Calculated properties

With optB88-vdW, we obtain for LaFeSi (P4/nmm, No. 129) (-3% (100) biaxial strain) a density of states within about 0.2 eV of the Fermi energy of 0.912 states/eV per atom, a strain-induced change in total energy of 17.59 meV per atom and a mean in-plane normal stress in the tension-positive convention of -4.966 GPa.
With DFT (r2SCAN), we obtain for Cs2CuAuC4 (P4/mmm, No. 123) an elastic stiffness constant C33 of 306.4 GPa, an elastic stiffness constant C44 of 0.76 GPa and a VRH Poisson's ratio of 0.306.
Calculations on PbHg4S3Te2 (I4/mmm, No. 139) with DFT (r2SCAN) yield a density of states within about 0.2 eV of the Fermi energy of 0.317 states/eV per atom.
Calculations on In2Se (indium(I) selenide) (P63/mmc, No. 194) with hybrid DFT (HSE06) (remark: doubtful: it includes the strain energy of another functional's geometry) yield a ΔE relative to Pnnm of -28.58 meV per atom.